| compound | system | theory | shortest interfacial O-Cu bond, adsorbate O to substrate Cu [Å] | largest-magnitude change in O-O bond length on adsorption (signed) [Å] |
|---|---|---|---|---|
| O2 adsorbed on the bare (111) facet of Cu | molecular adsorbate, areal density 1.14 nm⁻² | r2SCAN+rVV10 | 1.91 | 0.296 |